Simulation summary

Hf2CrSi2 in P4/mbm, no. 127 by PBEsol → formation energy from the elements -0.68 eV atom⁻¹
PbBiSbO6 in P312, no. 149 by HSE06 → formation energy from the elements -1.15 eV atom⁻¹
red lead in P42/mbc, no. 135 by HSE06 (remark: doubtful: it includes the strain energy of another functional's geometry) → formation energy from the elements -1.01 eV atom⁻¹; vs experiment: formation enthalpy -734.3 kJ/mol, or -1.0872 eV/atom (298 K)
RuIrO4 in I41md, no. 109 by OFR2 (remark: doubtful: it includes the strain energy of another functional's geometry) → formation energy from the elements -1.06 eV atom⁻¹